{"formula": "Tl2PdF6", "sg": "Fm-3m", "xc": "r2SCAN+rVV10", "rigidity modulus [GPa]": 8, "Young's modulus [GPa]": 23}
{"formula": "TaNbCu2Al2", "sg": "Amm2", "xc": "DFT (r2SCAN)", "rigidity modulus [GPa]": 107, "Young's modulus [GPa]": 267}